Computed values

We ran DFT (LDA) on TaSn3S6Se2 [Pm] (remark: doubtful: it includes the strain energy of another functional's geometry) and found that its ΔE$_f$ is -0.58 eV atom⁻¹.
When Ba$_3$Zr$_2$PbO$_9$ [P-3m1] is calculated with DFT-PBEsol, the ΔE$_f$ is -2.89 eV atom⁻¹.
We ran DFT-PBEsol on Ba$_2$RhNi$_2$ [R-3m] and found that its ΔE$_f$ is -0.12 eV atom⁻¹.
We ran DFT-r2SCAN on Hg3Mg6Se4S2Te3 [Cm] and found that its ΔE$_f$ is -0.99 eV atom⁻¹.
We ran SOGGA on Sb$_5$As$_3$Se$_{12}$ [Pm] (remark: doubtful: it includes the strain energy of another functional's geometry) and found that its ΔE$_f$ is -0.17 eV atom⁻¹.
We ran DFT-PBEsol on V12Ir3Rh [Fm-3] and found that its ΔE$_f$ is -0.47 eV atom⁻¹.
We ran HSE06+D3(BJ) on In$_6$TeS$_2$Se$_3$ [Cm] (remark: doubtful: it includes the strain energy of another functional's geometry) and found that its ΔE$_f$ is -0.58 eV atom⁻¹.
When Nb4CoIr3 [Pm] is calculated with MACE-MPA-0 (machine-learned potential), the ΔE$_f$ is -0.37 eV atom⁻¹.
When Co2Pt3Cu7 [Cmmm] is calculated with DFT-r2SCAN, the ΔE$_f$ is -0.07 eV atom⁻¹.
When Sr2CeAu6Ge6 [Fmmm, #69] is calculated with SevenNet-l3i5 (machine-learned potential), the ΔE$_f$ is -0.49 eV atom⁻¹.
We ran DFT-r2SCAN on Hf$_2$WAl$_3$ [R-3m] and found that its ΔE$_f$ is -0.40 eV atom⁻¹.
When PbBrI [P-62m] is calculated with AM05, the ΔE$_f$ is -0.93 eV atom⁻¹.